Computed values

bilayer of MoSiGeN4 (N-Si-N-Mo-N-Ge-N from the bottom) on MoSiGeN4 (N-Ge-N-Mo-N-Si-N from the bottom) with its upper layer shifted 5/12 of the cell's long diagonal from AbBcBbA AbBcBbA stacking, sites lettered from the bottom, anions in capitals, AbBcBbA BcCaCcB is at 1/3
functional: r2SCAN+rVV10
remark: not checked against measurements
relative stacking energy (reference: AbBcBbA BcCaCcB): 7.75 meV per unit cell
d$_{int}$ (distance between the layers' facing atomic planes): 3.034 Å
potential step (top vacuum minus bottom vacuum): 104.7 mV